Crystal; System; Functional; Remark; Result
O2 on Cp-precovered Ru(0001) (1.9 Cp/nm²); 1.59 nm² cell; rev-vdW-DF2; an adsorbed state may be short-lived; "shortest O–Ru bond length between adsorbate and surface 1.97 Å; d(O–O) in the adsorbate 1.45 Å"
H2O adsorbed on bare RuAl(110); coverage 1.00 per nm², intact; r2SCAN+rVV10; -; "shortest bond from adsorbate O to surface Ru 2.30 Å; largest change in oxygen-hydrogen bond length on adsorption 0.005 Å"
CF3COOH adsorbed on the clean RuO2(110) surface; coverage 0.85 per nm², intact; rev-vdW-DF2; at best metastable, as a reacted form is lower in r2SCAN+rVV10; shortest bond from adsorbate O to surface Ru 2.12 Å